First-principles data

CsNiO2 in Cmce by PBE+U → formation enthalpy -1.07 eV per atom
Bi2SnO2F4 in Cmcm by PBE → formation enthalpy -1.93 eV per atom
CdSO4 in I-42m by r2SCAN → formation enthalpy -1.52 eV per atom [lab value: CdSO4 (Pmn21): formation enthalpy -935 kJ/mol (298 K)]
Re3Al in Fm-3m by r2SCAN → formation enthalpy -0.06 eV per atom
Al3PS3 in Cc by r2SCAN+rVV10 → formation enthalpy -1.08 eV per atom
HeAlF3 in Pm-3m by r2SCAN+rVV10 → formation enthalpy -3.10 eV per atom
MgNb2Co3Sb3 in P3m1 by PBE → formation enthalpy -0.35 eV per atom
GdTeCl in Pmmn by r2SCAN+rVV10 → formation enthalpy -2.05 eV per atom
Ni4Al4Si in P-4c2, treated as non-magnetic by r2SCAN → formation enthalpy -0.34 eV per atom
AuSiP in R3m by r2SCAN+rVV10 → formation enthalpy -0.21 eV per atom
V3TeBr7 in P1 by r2SCAN+U+rVV10 → formation enthalpy -0.92 eV per atom
MgMnSi2O6 in C2/c by r2SCAN+U → formation enthalpy -2.91 eV per atom